Q: What does hybrid DFT (HSE06) give for Ba₃Mg₂Cu₂As₄ (P3̄m1) (-1% [112̄0] uniaxial strain)?
A: The calculated smallest direct gap is 1.207 eV, the energy relative to the unstrained cell is 0.839 meV/atom and the uniaxial stress, positive in tension is -0.944 GPa.

Task: estimate the MS-B86bl result for Y2Cr2C3 (C2/m) (+2% biaxial strain in the (001) plane, other dimensions held).
Answer: density of states within about 0.2 eV of the Fermi level 0.671 states/eV per atom, energy relative to the unstrained cell 11.53 meV/atom and mean in-plane stress, positive in tension 6.562 GPa

Task: estimate the TASK result for SnFBr (P2₁/m).
Answer: hole mass (harmonic mean over directions) 0.538 m_e

Task: estimate the DFT (r2SCAN) result for In₂CO (R3̄m) (biaxially strained by -0.8% in the (0001) plane).
Answer: density of states within about 0.2 eV of the Fermi level 0.100 states/eV per atom, energy relative to the unstrained cell 1.780 meV/atom and mean in-plane stress, positive in tension -2.243 GPa

Q: What does DFT (PBEsol) give for Yb₂O₂S (P3̄m1) (P = 12 GPa) (remark: 4f levels left out)?
A: The hole mass (harmonic mean over directions) is 0.848 m_e.

Q: What does CHGNet 0.3.0 (machine-learned potential) give for Sr₂MnWO₆ (P2₁/c) (biaxially strained by +2.4% in the (100) plane) (remark: not the ground state)?
A: The energy relative to the unstrained cell is 7.234 meV/atom and the mean in-plane stress, positive in tension is 3.572 GPa.

Task: estimate the PET-OMAD-S (machine-learned potential) result for Pd₈Ga₆SnGe (R3) (biaxially strained by +0.5% in the (0001) plane).
Answer: volume 15.1 Å³/atom

Task: estimate the hybrid DFT (HSE06) result for Ca₃Al₃Ge₂NbO₁₄ (P321) (lattice parameters set to Ca₃Al₃Si₂NbO₁₄ values) (remark: doubtful).
Answer: mean electron effective mass 2.48 m_e

Task: estimate the DFT (r2SCAN) result for SrPtCd6 (P4/mmm).
Answer: density 8.004 g/cm³, mean distance to the nearest neighbour 2.863 Å, lattice constant a 4.566 Å, lattice constant c 9.527 Å and mean distance from the Cd site to its first shell of neighbours 3.010 Å

Q: What does BEEF-vdW give for Zr3NbAl2C2 (P3m1) (-1% biaxial strain in the (0001) plane)?
A: The volume is 16.4 Å³/atom.

Task: estimate the DFT (PBEsol) result for CoPt₂Ni (P4/mmm).
Answer: lattice constant a 2.667 Å, lattice constant c 7.236 Å, density 16.38 g/cm³ and mean distance to the nearest neighbour 2.609 Å

Task: estimate the DD-PBE0 result for InAlCl₆ (C2) (+1% [100] uniaxial strain).
Answer: calculated smallest direct gap 6.700 eV and median energy of the optical transitions 12.50 eV